Computed values

Ca4Sb2Te in No. 122 was studied in r2SCAN+rVV10, where its vibrational free energy (50 K) equals 24 meV/atom, its vibrational free energy (100 K) equals 19 meV/atom, its vibrational free energy (200 K) equals -5 meV/atom, its vibrational free energy (298 K) equals -40 meV/atom, its vibrational free energy (600 K) equals -191 meV/atom and its vibrational free energy (1000 K) equals -452 meV/atom. Within r2SCAN+rVV10, ErSCl in Pmmn is found to have a vibrational free energy (50 K) of 32 meV/atom, a vibrational free energy (100 K) of 27 meV/atom, a vibrational free energy (200 K) of 7 meV/atom, a vibrational free energy (298 K) of -23 meV/atom, a vibrational free energy (600 K) of -160 meV/atom and a vibrational free energy (1000 K) of -400 meV/atom. Within r2SCAN meta-GGA, LuTa3O9 in Pnma is found to have a vibrational free energy (50 K) of 70 meV/atom, a vibrational free energy (100 K) of 69 meV/atom, a vibrational free energy (200 K) of 60 meV/atom, a vibrational free energy (298 K) of 43 meV/atom, a vibrational free energy (600 K) of -41 meV/atom and a vibrational free energy (1000 K) of -208 meV/atom. Rb4MgCdPb2 in C2/m was studied in r2SCAN meta-GGA, where its vibrational free energy (50 K) equals 10 meV/atom, its vibrational free energy (100 K) equals -2 meV/atom, its vibrational free energy (200 K) equals -43 meV/atom, its vibrational free energy (298 K) equals -95 meV/atom, its vibrational free energy (600 K) equals -301 meV/atom and its vibrational free energy (1000 K) equals -635 meV/atom. Ni9O10 in No. 2 was studied in r2SCAN+U, where its vibrational free energy (50 K) equals 64 meV/atom, its vibrational free energy (100 K) equals 63 meV/atom, its vibrational free energy (200 K) equals 56 meV/atom, its vibrational free energy (298 K) equals 41 meV/atom, its vibrational free energy (600 K) equals -40 meV/atom and its vibrational free energy (1000 K) equals -205 meV/atom. cervantite (antimony tetroxide) was studied in r2SCAN meta-GGA, where its vibrational free energy (50 K) equals 67 meV/atom, its vibrational free energy (100 K) equals 66 meV/atom, its vibrational free energy (200 K) equals 56 meV/atom, its vibrational free energy (298 K) equals 40 meV/atom, its vibrational free energy (600 K) equals -47 meV/atom and its vibrational free energy (1000 K) equals -217 meV/atom. Within r2SCAN meta-GGA, RhCuSiS4 in No. 74 is found to have a vibrational free energy (50 K) of 51 meV/atom, a vibrational free energy (100 K) of 49 meV/atom, a vibrational free energy (200 K) of 39 meV/atom, a vibrational free energy (298 K) of 20 meV/atom, a vibrational free energy (600 K) of -77 meV/atom and a vibrational free energy (1000 K) of -264 meV/atom. Within r2SCAN+rVV10, In2Sr3As4 in No. 15 is found to have a vibrational free energy (50 K) of 22 meV/atom, a vibrational free energy (100 K) of 16 meV/atom, a vibrational free energy (200 K) of -10 meV/atom, a vibrational free energy (298 K) of -47 meV/atom, a vibrational free energy (600 K) of -205 meV/atom and a vibrational free energy (1000 K) of -474 meV/atom. Within r2SCAN+U, VSrO3 in No. 11 is found to have a vibrational free energy (50 K) of 64 meV/atom, a vibrational free energy (100 K) of 62 meV/atom, a vibrational free energy (200 K) of 52 meV/atom, a vibrational free energy (298 K) of 34 meV/atom, a vibrational free energy (600 K) of -58 meV/atom and a vibrational free energy (1000 K) of -235 meV/atom. Within r2SCAN meta-GGA, LiGaW2O8 in P2/c is found to have a vibrational free energy (50 K) of 74 meV/atom, a vibrational free energy (100 K) of 73 meV/atom, a vibrational free energy (200 K) of 65 meV/atom, a vibrational free energy (298 K) of 50 meV/atom, a vibrational free energy (600 K) of -30 meV/atom and a vibrational free energy (1000 K) of -190 meV/atom. Cs3GeF7 in No. 127 was studied in r2SCAN meta-GGA, where its vibrational free energy (50 K) equals 40 meV/atom, its vibrational free energy (100 K) equals 34 meV/atom, its vibrational free energy (200 K) equals 12 meV/atom, its vibrational free energy (298 K) equals -19 meV/atom, its vibrational free energy (600 K) equals -156 meV/atom and its vibrational free energy (1000 K) equals -396 meV/atom. Within r2SCAN meta-GGA, Sc5Sb4S in No. 139 is found to have a vibrational free energy (50 K) of 29 meV/atom, a vibrational free energy (100 K) of 24 meV/atom, a vibrational free energy (200 K) of 4 meV/atom, a vibrational free energy (298 K) of -28 meV/atom, a vibrational free energy (600 K) of -168 meV/atom and a vibrational free energy (1000 K) of -413 meV/atom.